DFT results

crystal	space group	functional	result
RhScZn₁₁	No. 12	r²SCAN	C46 -0.9 GPa
ReS2O9Cl	P-1	r²SCAN+rVV10 shifted to the HSE06 gap	zero-frequency electronic refractive index 1.86; high-frequency dielectric constant 3.46; real refractive index (589 nm) 1.91; Δn(λ → ∞) 0.151; 589 nm birefringence 0.187; Vd 21
Au₂Y	No. 139	r²SCAN	volume-normalised absorption cross-section of a small spherical particle in water over 400–700 nm 18 μm²/μm³; volume-normalised absorption cross-section of a small spherical particle in water over 700–1350 nm 5.9 μm²/μm³
ordered Au₃In₁.₅Al₀.₅	No. 11	r²SCAN	Bader volume averaged over Au sites 22.9 Å³; Bader volume averaged over In sites 18.7 Å³; Bader volume averaged over Al sites 6.4 Å³
Ca₂MnN₄Tc	No. 59	r²SCAN	Mn 3d PDOS per atom integrated over occupied states 5.3; barycentre of the filled part of the Mn 3d band referenced to the valence band edge Ev -3.46 eV; Tc 4d PDOS per atom integrated over occupied states 4.9; barycentre of the filled part of the Tc 4d band referenced to the valence band edge Ev -5.56 eV; N 2p PDOS per atom integrated over occupied states 4.3; barycentre of the filled part of the N 2p band referenced to the valence band edge Ev -4.44 eV
Fr₂NiO₂	No. 139	r²SCAN+U+rVV10	formation energy relative to the convex hull 0.0 meV per atom; ρ 6.59 g/cm3; formation energy with SOC -1.197 eV per atom
CeNaS₄Sr₂	No. 10	r²SCAN+rVV10	mean atomic volume 25.7 Å^3/atom
Rb3TbY2Te6	C2/m	r²SCAN+rVV10	b-axis hole effective mass 0.38 m_0; hole effective mass along a 0.38 m_0; hole effective mass mh* normal to the (001) plane 2.5 m_0